Simulation summary

1. amorphous SiO2 with 4.1 OH/nm², reaction [C5H13O2Si]* + Ru(PhEt)(Et-chd) → [C5H13O2Si]Ru(PhEt)* + Et-chd (Ru(PhEt)(Et-chd) = (1-ethyl-1,4-cyclohexadiene)(ethylbenzene)ruthenium) at a full inhibitor layer of trimethoxy(propyl)silane (bound by Si(nPr)(OMe)3 + H* → SiC5H13O2* + CH4O; 2.8 per nm²), lateral cell area: 1.45 nm²: HSE06-D3(BJ)//r2SCAN+rVV10 (remark: not checked against measurements; one patch of a glass that a learned potential made; the slab has a lower form) net reaction energy with reactants and products at infinite separation 2.46 eV
2. amorphous HfO2 with 6.7 OH/nm², reaction O-[C3H9Si]* + Hf(NMe2)4 → O-Hf(NMe2)3* + [C3H9Si]NMe2 (Hf(NMe2)4 = tetrakis(dimethylamido)hafnium) at a full inhibitor layer of (dimethylamino)trimethylsilane (bound by SiMe3(NMe2) + H* → SiC3H9* + C2H7N; 2.5 per nm²), lateral cell area: 1.19 nm²: rev-vdW-DF2//r2SCAN+rVV10 (remark: not checked against measurements; one patch of a glass that a learned potential made; other bonds change too) reaction energy to the adsorbed products, relative to the separated reactants 0.03 eV, net reaction energy with reactants and products at infinite separation -0.07 eV
3. elementary step Al(CH3)F* + * → AlF* + CH3* on Mo(321): RPBE//rev-vdW-DF2 (remark: this method puts whole depositions too far uphill) reaction energy for separately adsorbed reactants and products -0.62 eV
4. amorphous WO3, OH coverage 4.1 nm⁻² (native WOx model), reaction butanal → C4H7O* + H* (as an enolate), lateral cell area: 1.46 nm²: ωB97M-V//r2SCAN+rVV10 (remark: not checked against measurements; one patch of a glass that a learned potential made) reaction energy to the adsorbed products, relative to the separated reactants -0.04 eV
5. IrSi(011) surface step from Si2H6* + Cl* to SiH3SiH2* + HCl* (terminating layer Si, crystal axes b < a < c): optB88-vdW//rev-vdW-DF2 (remark: not checked against measurements; an adsorbate has partly split) reaction energy for separately adsorbed reactants and products -0.46 eV
6. surface reaction cyclo[C(CHC)CHCHCHCH](ads) → cyclo[C(CHC)CCHCHCH](ads) + H(ads) on Ru(0001): rev-vdW-DF2 (remark: not checked against measurements) reaction energy for separately adsorbed reactants and products 0.57 eV
7. Al(CH3)Cl2(ads) → AlCl2(ads) + CH3(ads) on Al-terminated theta-CuAl2(001): rev-vdW-DF2 (remark: this method puts whole depositions too far uphill) reaction energy for separately adsorbed reactants and products 0.22 eV
8. dissociation of adsorbed Ir(CH2CHCH2)(CO)3 into adsorbed Ir(CH2CCH2)(CO)3 and H on Ir(211): rev-vdW-DF2 (remark: this method puts whole depositions too far uphill) reaction energy for separately adsorbed reactants and products -1.12 eV
9. otherwise H-covered Si(001)-2×1, with one C atom just under the site, reaction Cl* + H* → HCl(g) (recombinative desorption) at the two atoms of one dimer (Si-Cl and Si-H), 2.36 nm² cell: HSE06-D3(BJ)//r2SCAN+rVV10 (remark: not checked against measurements) reaction energy to the separated products 3.16 eV, ΔE_r to the adsorbed product state, prior to desorption 2.83 eV, ΔE_des of the gaseous product 0.33 eV
10. bare C54-phase TiSi2(001), reaction Ru(acac)2(CO)2 → Ru(acac)2(CO)* + CO* (with further changes of bonds; Ru(acac)2(CO)2 = bis(acetylacetonato)dicarbonylruthenium), lateral cell area: 1.57 nm²: r2SCAN+rVV10 (remark: not checked against measurements; other bonds change too; the slab has a lower form) reaction energy to the adsorbed products, relative to the separated reactants -3.33 eV
11. reaction Cu(acac)2* + O* → Cu(acac)* + CH3C(O)2CHC(CH3)O* on Cu(111), acac: acetylacetonate: rev-vdW-DF2 (remark: this method puts whole depositions too far uphill) reaction energy for separately adsorbed reactants and products 0.25 eV
12. (OH + H)/Si0.5Ge0.5(100) (one Si–OH and one Ge–H per dimer, alternate sides of the row), etch step (*Ge)(*GeH)(*Si)Si(OH) + HBr(g) → (*Ge)(*GeH)SiBr(OH) + *SiH (HBr breaking the Si-Si back bond), central Si, starting bonds to O/Si/Ge/Ge = 1.66/2.36/2.40/2.47 Å, dissociation of the 2.36 Å bond, 1.22 nm² per cell: r2SCAN+rVV10 (remark: not checked against measurements; one random arrangement of the alloy; other bonds change too) product energy relative to the separated reactants -0.67 eV
13. Cl atom transfer from adsorbed NbCl4 to the Si-terminated NbSi2(10-12) surface, leaving NbCl3*: r2SCAN+rVV10//rev-vdW-DF2 (remark: this method puts whole depositions too far uphill; the surface itself rearranges) reaction energy for separately adsorbed reactants and products -0.98 eV
14. decomposition of SiHCl3* to SiCl3* + H* over silicon-terminated tetragonal MoSi2(112) with preadsorbed fluorine (16.9 atoms/nm²), simulation cell of 1.24 nm² in the surface plane: rev-vdW-DF2 (remark: not checked against measurements; the surface itself rearranges; the layer rearranges into a higher form than its reference, and a lower one may exist; may include a further rebuilding of the surface) reaction energy for separately adsorbed reactants and products 1.16 eV
15. H/Si(100)-(2×1) with H-Si-Si-H dimers, etch step (*Si)2(*SiH)CH + F2(g) → (*Si)2CHF + *SiHF (F2 breaking the C-Si dimer bond; C in place of the reacting Si atom), periodic slab with a lateral area of 1.18 nm²: r2SCAN+rVV10 (remark: not checked against measurements; the product probably lies well above its usual form) product energy relative to the separated reactants -6.34 eV
16. H atom transfer from adsorbed TiH(CH3)Cl2 to the Al-terminated Al3Ti(110) surface, leaving Ti(CH3)Cl2*: optB88-vdW//rev-vdW-DF2 (remark: this method puts whole depositions too far uphill) reaction energy for separately adsorbed reactants and products 0.44 eV
17. reaction RhCp(CO)2* → Rh(cyclo[CCHCHCHCH])(CO)2* + H* on Rh(111): RPBE//rev-vdW-DF2 (remark: this method puts whole depositions too far uphill; a ligand is bound by another atom than usual) reaction energy for separately adsorbed reactants and products -0.12 eV
18. dissociation of adsorbed BHF into adsorbed BH and F on W(110): optB88-vdW//rev-vdW-DF2 (remark: not checked against measurements) reaction energy for separately adsorbed reactants and products 0.09 eV
19. organosilicate glass (SiCOH) with CH3/Si = 1 (Si22C22O33H66 model), reaction Si-CH3 + H2 → Si-H + CH4 of one molecule with one Si-CH3 bond, at a typical Si–C linkage of 1.84 Å, target Si bonded to 3 O and 1 C, leaving C to 3 H and 1 Si, with Si–C–X angles of 111°, 111° and 111°: PBE0-D3(BJ) on r2SCAN+rVV10 geometries (remark: the same calculation in r2SCAN+rVV10 missed its lab check on reaction energies; the glass is a bond-switching model) overall reaction energy from the separated molecule and glass to the reacted glass and gaseous by-product (negative if exothermic) -0.07 eV
20. hydrogenated amorphous silicon carbide (a-SiC:H, 42 at.% H, Si40C44H60 cell), reaction Si-CH3 + HCl → Si-Cl + CH4 of one molecule with one Si-CH3 bond, lowest among the bonds of this kind examined: r2SCAN on r2SCAN+rVV10 geometries (remark: the same calculation in r2SCAN+rVV10 missed its lab check on reaction energies; the glass is a bond-switching model) overall reaction energy from the separated molecule and glass to the reacted glass and gaseous by-product (negative if exothermic) -1.37 eV
21. surface reaction Al(CH3)I* → Al(CH3)* + I* on the Al-terminated γ-TiAl(110) surface: RPBE//rev-vdW-DF2 (remark: this method puts whole depositions too far uphill) reaction energy for separately adsorbed reactants and products -0.03 eV
22. the reaction SiN* → N* + Si* on Si-terminated CoSi2(111): RPBE//rev-vdW-DF2 (remark: not checked against measurements; the surface itself rearranges) reaction energy for separately adsorbed reactants and products 0.87 eV
23. fluorinated α-Al2O3(0001), with 15.3 F per nm², ligand transfer F* + TiCl4 → Cl* + TiFCl3, which hands Cl to a top Al atom (originally bonded to 3 O and 3 F), 1.37 nm² cell: r2SCAN+rVV10 (remark: not checked against measurements; a surface atom is also pulled from its site) reaction energy with products still adsorbed, relative to the separated reactants 1.44 eV
24. amorphous MoO3 with 4.1 OH/nm² (model of the native oxide on Mo), reaction Hf(NO3)4 → Hf(NO3)3* + NO3*, lateral cell area: 1.46 nm²: r2SCAN+rVV10 (remark: not checked against measurements; one patch of a glass that a learned potential made) reaction energy to the adsorbed products, relative to the separated reactants 0.05 eV